Calculated properties

With r²SCAN+rVV10, we obtain for the reaction B-O + H2O → B-OH + H-O of one molecule with one B-O bond in borophosphosilicate glass with three B and two P to 14 Si (modelled as Si28B6P4O75) (at one 1.37 Å bond picked as typical, with the attacked B bonded to 3 O, and the leaving O to 1 B and 1 Si at an angle of 138° to the bond, with the molecule beside it, before it reacts) (remark: the glass is a bond-switching model) a Bader charge of the attacked B of 2.44 e, a Bader charge of the leaving O of -1.64 e, a Bader charge of the molecule's O of -1.26 e and a Bader charge of the transferred H of 0.63 e.
Calculations on the reaction B-C + H2 → B-H + H-C of one molecule with one B-C bond in a-SiBCN (8 at.% H, Si$_{28}$B$_{24}$N$_{54}$C$_{8}$H$_{10}$ supercell) (at one 1.42 Å bond picked for a low product, with the attacked B bonded to 1 N and 1 C, and the leaving C to 1 B and 2 Si at angles of 117° and 125° to the bond, in the product) with r²SCAN+rVV10 (remark: the glass is a bond-switching model; other bonds change too; the attacked bond doesn't fully break) yield a Bader charge of the attacked B of 2.05 e, a Bader charge of the leaving C of -2.03 e, a Bader charge of the molecule's attacking H of -0.65 e and a Bader charge of the transferred H of 0.03 e.
With r²SCAN+rVV10, we obtain for the reaction B-N + HF → B-F + H-N of one molecule with one B-N bond in sp²-bonded a-BN (at one 1.42 Å bond picked as typical, with the attacked B bonded to 3 N, and the leaving N to 3 B at angles of 102° and 115° to the bond, before the molecule comes) (remark: the glass is a bond-switching model) a Bader charge of the attacked B of 2.28 e and a Bader charge of the leaving N of -2.28 e.